compound	space group	method	average volume per atom [Å3/atom]
Sc3CO2	P-3m1	DFT (r2SCAN)	11.7